Calculated properties

1. subsurface interstitial O under the Si-terminated ZrSi2(021) surface, axes c < a < b, 1.6 O atoms/nm², most stable site up to 2.58 Å deep: rev-vdW-DF2 largest displacement of a host atom 0.39 Å, strain energy of the host lattice 1.02 eV
2. pristine β-Ga₂O₃(010), C atom (in CH3AlCl; bonded to 3 H and Al) of reacted AlMe2Cl (split into CH3AlCl (on Ga and O) and CH3 (on Ga)), coverage 0.73 per nm²: r²SCAN ΔSCF on r²SCAN+rVV10 geometries (remark: its lab check passed, but had no case like this; the surface is metastable, as it has a lower form; other products may be lower) core-level C 1s binding energy (from the vacuum level of the adsorbate-free surface, calibrated to one measured line) 289.30 eV
3. gaseous Rh(Me-amd), name: (N,N'-dimethylacetamidinato)rhodium: binary-encounter-Bethe (BEB) theory on G0W0 levels//ωB97X-D3(BJ) (remark: not checked against measurements; a ground state's spin is unsure) total electron-impact ionization cross section at 8 eV 0.882 Å², total electron-impact ionization cross section at 10 eV 2.61 Å², total electron-impact ionization cross section at 12 eV 4.43 Å², total electron-impact ionization cross section at 15 eV 7.34 Å², total electron-impact ionization cross section at 20 eV 12.6 Å², total electron-impact ionization cross section at 30 eV 19.6 Å²
4. Ti₃AlC(001)/a-HfO₂/Ti₃AlC(001) MIM structure, O atom (bonded to 3 Hf at 2.03 to 2.29 Å; 3.3 Å from the defect's centre; 4.4 Å into the amorphous HfO2 from the electrode's outer plane) at interstitial O (1.8 Å into the amorphous HfO2 from the electrode's outer plane) in a stack: DFT-r2SCAN (remark: one small model of the interface; the stack's own moments are left out) Bader charge of O (ground state) -1.36 e, gain of electrons on the atom with a core hole (in the bands within about 1 eV of the Fermi level) 0.00